Calculated properties

Task: estimate the PBEsol+D3 result for monoclinic Na4SiGeO6 (Cm, no. 8) (2/2 superlattice).
Answer: calculated bandgap energy 3.38 eV

Q: What does PBEsol give for orthorhombic Ca2Pb4Te3Se3 (Pmmn, no. 59) (2/2 superlattice)?
A: The V/N is 30.4 Å3/atom.

Q: What does MS1 give for tetragonal HfZrNi2Ge4 (P4mm, no. 99)?
A: The calculated bandgap energy is 0.00 eV.

Q: What does HLE17 give for trigonal CaSn2Se3 (P-3m1, no. 164)?
A: The electron effective mass is 0.25 mₑ.

Task: estimate the r2SCAN+D3(BJ) result for LuScH2Br4 (P-3m1) (2 + 2 superlattice).
Answer: formation energy per atom -1.74 eV atom⁻¹

Q: What does PBEsol give for NbCuNi (Imma) (1 + 1 superlattice)?
A: The formation energy per atom is -0.05 eV atom⁻¹.

Task: estimate the PET-MAD-S 1.6 (machine-learned potential) result for Sc4SnGeS2 (P2/c) (2 + 2 superlattice).
Answer: formation energy per atom -1.42 eV atom⁻¹

Q: What does evGW@r2SCAN give for tetragonal Zn4TeSSe2 (I-4, no. 82) (1/1 superlattice) (remark: doubtful: differences from other cells or methods may come from unequal k-meshes, smearings or other settings)?
A: The calculated bandgap energy is 2.70 eV.